First-principles data

## WS₄ [Cm, #8]
r2SCAN+rVV10 results
magnetic moment: 0.00 μB per atom

## AlSrSiH [P3m1, #156]
r2SCAN results
magnetic moment: 0.00 μB per atom

## AgBaO₂ [P4₂/mmc, #131]
r2SCAN results
magnetic moment: 0.00 μB per atom

## LaThPbSb [R3m]
r2SCAN results
magnetic moment: 0.00 μB per atom